Computed values

Formula	Case	Method	Remark	s-orbital spin population in the atom's PAW sphere [electrons]	α minus β p-electron population in the atom's PAW sphere [electrons]	d-orbital spin population in the atom's PAW sphere [electrons]
a-InGaZnO4 (cooling rate 270 K/ps)	In atom (neighbours O at 2.00, 2.05 and 2.23 Å; nearest metal In at 3.07 Å; 2.52 Å from the defect) with the most spin in its sphere at an O vacancy holding one H (charge 0; as H on metal; the missing O was bonded to 1 In and 3 Zn; nearest metals Zn at 1.9 Å, Zn at 2.1 Å, Zn at 2.3 Å, In at 2.5 Å and Ga at 3.7 Å)	HSE06 on r2SCAN geometries	a learned potential made the glass; the structure isn't a minimum in HSE06; this form is never the stable one in HSE06	0.192	0.100	0.001